First-principles data

SOGGA gives Ga$_{3}$In$_{2}$NSb$_{4}$ (space group R3m) a density of states within about 0.2 eV of the Fermi energy of 0.224 states/eV per atom.
r2SCAN+rVV10 gives PdTaV (space group P4mm) (at 4.5 GPa) a density of states within about 0.2 eV of the Fermi energy of 0.851 states/eV per atom.